DFT results

ordered Si0.5Ge0.5 (No. 91)
functional: DFT-HSE06
calculated smallest direct gap: 0.983 eV

PbHg4Se5(100) surface (No. 44), t_film = 8.8 Å
functional: DFT-HSE06
calculated smallest direct gap: 1.539 eV

Sn2GeSiO8 (Imm2), (010) surface, 9.7 Å film
functional: DFT-HSE06
calculated smallest direct gap: 2.799 eV

Sn2PtS5Se (No. 8)
functional: MS-B86bl
calculated smallest direct gap: 1.583 eV